Cl:Si$_{0.5}$Ge$_{0.5}$(100)-(2×1) with both atoms of every dimer singly Cl-terminated, N atom (in FN; bonded to F, and to Si and Ge of the surface) of reacted NF3 (split into FN (on Ge and Si), F (on Si) and F (on Ge)), coverage 0.82 per nm² | r2SCAN on r2SCAN+rVV10 geometries (remark: one random arrangement of the alloy; other products may be lower) | net Bader charge of the nitrogen atom in the ground state: -1.01 e